Computed values

KBiSeTe (R3m) | PET-OMAD-S (machine-learned potential) | lowest zone-centre optic mode frequency (negative when imaginary): 69.62 cm^-1
tetragonal Pt3Cu4 (I4/mmm, No. 139) | MEAM (force field) | lowest zone-centre optic mode frequency (negative when imaginary): 53.24 cm^-1
Ta2Mo5 (I4/mmm) | PET-MAD-S 1.6 (machine-learned potential) | lowest zone-centre optic mode frequency (negative when imaginary): 71.98 cm^-1
TlSe-type KInS2 | PBEsol | lowest zone-centre optic mode frequency (negative when imaginary): 74.78 cm^-1
tetragonal CuGeP2 (I-42d, No. 122) | PET-OMAD-S (machine-learned potential) | lowest zone-centre optic mode frequency (negative when imaginary): 91.60 cm^-1
BaCaBiBr (R-3m) | PBEsol | lowest zone-centre optic mode frequency (negative when imaginary): 38.04 cm^-1
tetragonal Ti3Au5 (P4/mmm, No. 123) | PBEsol | lowest zone-centre optic mode frequency (negative when imaginary): 45.98 cm^-1
monoclinic ScInAl2N4 (C2/m, No. 12) | PBEsol | lowest zone-centre optic mode frequency (negative when imaginary): 163.8 cm^-1
tetragonal CsIF (I4/mmm, No. 139) | PBEsol+D3 | lowest zone-centre optic mode frequency (negative when imaginary): 29.54 cm^-1
trigonal NaLi2LaP2 (P-3m1, No. 164) | PBEsol | lowest zone-centre optic mode frequency (negative when imaginary): 115.9 cm^-1
Sc6RuGa2 (P-62m) | PBEsol | lowest zone-centre optic mode frequency (negative when imaginary): 83.01 cm^-1
orthorhombic ZrPtSi2 (Cmcm, No. 63) | MACE-MPA-0 (machine-learned potential) | lowest zone-centre optic mode frequency (negative when imaginary): 74.12 cm^-1